Calculated properties

Formula, Space group, Case, Method, Volume [A^3/atom]
Hf₂N₂S, Immm, uniaxially strained by -1.2% along [010], r2SCAN, 16.4